First-principles data

vacuum-separated HfO2 (011) slab containing 8 cation planes and constructed from the non-centrosymmetric orthorhombic structure (space group Pca2_1), polar axis c, at +3% biaxial strain, bare, faces named by its polarization as cut; r²SCAN+rVV10 (remark: not checked against measurements; the film left that phase as it relaxed, and what it became depends on the search); spacing between cation layers 1 and 2 (counted from the polarization's positive face) 1.033 Å; spacing between cation layers 2 and 3 (counted from the polarization's positive face) 2.519 Å; spacing between cation layers 3 and 4 (counted from the polarization's positive face) 1.161 Å; spacing between cation layers 4 and 5 (counted from the polarization's positive face) 2.438 Å; spacing between cation layers 5 and 6 (counted from the polarization's positive face) 1.161 Å; spacing between cation layers 6 and 7 (counted from the polarization's positive face) 2.518 Å
free-standing (-111) slab of monoclinic (P21/c) ZrO2 with 8 cation layers, with 4 × (O replaced by 2 F) on each face per 44 Å² cell; r²SCAN+rVV10 (remark: not checked against measurements); spacing between cation layers 1 and 2 (counted from the surface, mean of both faces) 3.315 Å; spacing between cation layers 2 and 3 (counted from the surface, mean of both faces) 3.164 Å; spacing between cation layers 3 and 4 (counted from the surface, mean of both faces) 3.167 Å; spacing between cation layers 4 and 5 (counted from the surface, mean of both faces) 3.163 Å
a free-standing (011) film of 8 cation layers cut from polar orthorhombic (Pca21) Hf0.5Zr0.5O2, polar axis c, Hf and Zr in alternate planes, with 1 × (F⁻ added on the positive face and H⁺ added on the negative face) per 37 Å² cell; r²SCAN+rVV10 (remark: not checked against measurements); spacing between cation layers 1 and 2 (counted from the polarization's positive face) 1.394 Å; spacing between cation layers 2 and 3 (counted from the polarization's positive face) 1.975 Å; spacing between cation layers 3 and 4 (counted from the polarization's positive face) 1.722 Å; spacing between cation layers 4 and 5 (counted from the polarization's positive face) 1.839 Å; spacing between cation layers 5 and 6 (counted from the polarization's positive face) 1.735 Å; spacing between cation layers 6 and 7 (counted from the polarization's positive face) 1.876 Å